DFT results

- cubic La4SbP3 (space group No. 221): DFT (PBE) ΔH_f -1.4 eV atom⁻¹
- monoclinic CrMoAs4 (space group No. 3): PET-OMat-S (machine-learned potential) ΔH_f 0.0 eV atom⁻¹
- orthorhombic ScCsI4 (space group No. 65): r2SCAN meta-GGA ΔH_f -1.6 eV atom⁻¹
- rhombohedral NbLi3Te3S (space group No. 160): DFT (PBEsol) ΔH_f -0.7 eV atom⁻¹
- orthorhombic NbFeLiO4 (space group No. 74): optB88-vdW (remark: doubtful: it includes the strain energy of another functional's geometry) ΔH_f -2.1 eV atom⁻¹
- rhombohedral CoAl (cobalt monoaluminide) (space group No. 166): DFT (PBEsol) ΔH_f -0.2 eV atom⁻¹ [lab value: CoAl (Pm-3m): formation enthalpy = -110 kJ/mol]
- rocksalt yttrium monotelluride: revPBE ΔH_f -1.3 eV atom⁻¹
- hexagonal Mo3WN4 (space group No. 187): DFT-LDA ΔH_f -0.8 eV atom⁻¹
- rhombohedral FeW3 (space group No. 166): DFT (PBEsol) ΔH_f 0.1 eV atom⁻¹
- trigonal HfSSe (space group No. 164), P-3m1-type order, 38% pairs of dissimilar atoms: MACE-MPA-0+D3(BJ) (machine-learned potential) ΔH_f -1.5 eV atom⁻¹
- BaSrZr2O6 (space group P4/mmm): DFT (PBE) (remark: doubtful: it includes the strain energy of another functional's geometry) ΔH_f -3.2 eV atom⁻¹
- monoclinic Al6P4SbAs (space group No. 8): PET-OMAD-S+D3(BJ) (machine-learned potential) ΔH_f -0.4 eV atom⁻¹
- hexagonal BiInBa (space group No. 194): PBEsol+D3(BJ) (remark: doubtful: it includes the strain energy of another functional's geometry) ΔH_f -0.5 eV atom⁻¹
- trigonal Cd2AsCl (space group No. 156): PET-OMat-S (machine-learned potential) ΔH_f -0.5 eV atom⁻¹
- rhombohedral NbTi2PbO6 (space group No. 155): DFT (PBE) ΔH_f -2.2 eV atom⁻¹
- Cs5RbI6 (space group P-3m1): DFT (PBEsol) ΔH_f -1.7 eV atom⁻¹
- monoclinic SnSi3C2Ge2 (space group No. 8): PET-OMat-S (machine-learned potential) ΔH_f 0.3 eV atom⁻¹
- Sr2ZrHfO6 (space group Amm2): DFT (PBE) ΔH_f -3.3 eV atom⁻¹
- cubic FeRu (space group No. 221): vdW-DF2 (remark: doubtful: it includes the strain energy of another functional's geometry) ΔH_f 0.2 eV atom⁻¹
- tetragonal Mn2Tb2Mg (space group No. 127): DFT (PBE) ΔH_f 0.1 eV atom⁻¹
- monoclinic Zn5Mg3O8 (space group No. 6): WC (remark: doubtful: it includes the strain energy of another functional's geometry) ΔH_f -1.9 eV atom⁻¹
- rhombohedral AlGaAsSb (space group No. 160): r2SCAN meta-GGA (remark: doubtful: it includes the strain energy of another functional's geometry) ΔH_f -0.4 eV atom⁻¹
- HfWN2 (space group P-6): DFT (PBEsol) (remark: doubtful: it includes the strain energy of another functional's geometry) ΔH_f -1.2 eV atom⁻¹
- monoclinic Mo7Ti (space group No. 10): AM05 ΔH_f -0.1 eV atom⁻¹
- rhombohedral Sc2SeTe2 (space group No. 166): DFT-LDA ΔH_f -1.4 eV atom⁻¹
- cubic Rb2PbCl6 (rubidium hexachloroplumbate(IV)) (space group No. 225): DFT (PBE) (remark: doubtful: it includes the strain energy of another functional's geometry) ΔH_f -1.3 eV atom⁻¹ [lab value: formation enthalpy = -1293 kJ/mol, or -1.489 eV/atom (single crystal, 298 K)]
- monoclinic Sr2SO5 (space group No. 12): MACE-MPA-0 (machine-learned potential) ΔH_f -2.5 eV atom⁻¹
- tetragonal Ni3Co3FeMn (space group No. 99): AM05 (remark: doubtful: it includes the strain energy of another functional's geometry) ΔH_f 0.0 eV atom⁻¹
- hexagonal NaBr (sodium bromide) (space group No. 194), initial structure: P-62m: PET-MAD-S 1.6 (machine-learned potential) ΔH_f -1.8 eV atom⁻¹ [lab value: NaBr (B1, Fm-3m): formation enthalpy = -361.4 kJ/mol (298 K)]
- monoclinic W4Ti (space group No. 12): DFT (PBE) (remark: doubtful: it includes the strain energy of another functional's geometry) ΔH_f -0.1 eV atom⁻¹
- cubic AlMo4Se8 (space group No. 216), initial structure: F-43m: DFT (PBEsol) (remark: doubtful: it includes the strain energy of another functional's geometry) ΔH_f -0.6 eV atom⁻¹
- ZrGeSi2O8 (space group P3m1): revTPSS (remark: doubtful: it includes the strain energy of another functional's geometry) ΔH_f -2.5 eV atom⁻¹